Computed values

At the PBE level, WSiC2 (space group I-42d) shows a calculated E_gap of 0.00 eV.